First-principles data

- MgAl2B6, film, in (10-10) orientation,, film thickness ca. 14 Å, Miller–Bravais indices {11-20} in the underlying hexagonal lattice: SG4 N(E) within ~0.2 eV of EF 0.155 states/eV per atom
- trigonal Co3Si2 (space group P-3m1, No. 164), (10-10) surface, 9.7 Å thin film: HSE06 hybrid DFT N(E) within ~0.2 eV of EF 0.278 states/eV per atom
- tetragonal Hf2ZrC3 (space group I4/mmm, No. 139): DFT (PBEsol) N(E) within ~0.2 eV of EF 0.141 states/eV per atom
- orthorhombic ZrIrGa2 (space group Cmcm, No. 63): HSE12s N(E) within ~0.2 eV of EF 0.319 states/eV per atom
- orthorhombic W6Mo (space group Fmmm, No. 69): DFT (PBEsol) N(E) within ~0.2 eV of EF 0.503 states/eV per atom
- tetragonal URu2Si2 (space group I4/mmm, No. 139), (100) surface, 4.1 Å thin film: DFT-LDA (remark: not the ground state) N(E) within ~0.2 eV of EF 1.799 states/eV per atom, DOS spin polarization near EF 49.69 %, maximum spin magnetic moment on a single atom 1.582 μB
- HfTi2AlN (space group Cmcm), (110) surface, 8.9 Å film: DFT (PBEsol) N(E) within ~0.2 eV of EF 0.942 states/eV per atom
- P (space group P-3m1): HSE06+D3(BJ) N(E) within ~0.2 eV of EF 0.118 states/eV per atom
- Pd2Al, film, in (001) orientation,, approximately 15 Å thick, with Pt on the outermost Pd sites: DFT-LDA (remark: doubtful) N(E) within ~0.2 eV of EF 0.291 states/eV per atom
- orthorhombic BaRu2Ge2 (space group Fddd, No. 70), (010) surface, 10.5 Å thin film: HSE06 hybrid DFT N(E) within ~0.2 eV of EF 0.377 states/eV per atom
- V2Ru, film, in (0001) orientation,, ≈13-Å-thick layer, film plane {111} in the underlying cubic frame, outermost V exchanged for Cr: DFT (PBEsol) N(E) within ~0.2 eV of EF 0.843 states/eV per atom
- trigonal ordered InP0.5Sb0.5 (space group P-3m1, No. 164), (10-10) surface, 6.9 Å thin film: HSE06 hybrid DFT (remark: doubtful) N(E) within ~0.2 eV of EF 0.264 states/eV per atom
- tetragonal ordered MgIn0.8Al0.2 (space group P4/mmm, No. 123), (101) surface, 9.4 Å thin film: HSE06 hybrid DFT (remark: doubtful) N(E) within ~0.2 eV of EF 0.411 states/eV per atom
- hexagonal V5Cr (space group P63/mmc, No. 194), (10-10) surface, 4.3 Å thin film: r²SCAN+rVV10 N(E) within ~0.2 eV of EF 1.494 states/eV per atom
- monoclinic Sc3Sb2Te (space group C2/m, No. 12): HSE06 hybrid DFT N(E) within ~0.2 eV of EF 0.306 states/eV per atom
- tetragonal ZrPd2Cu (space group I4/mmm, No. 139), (100) surface, 7.9 Å thin film: DFT-LDA N(E) within ~0.2 eV of EF 0.914 states/eV per atom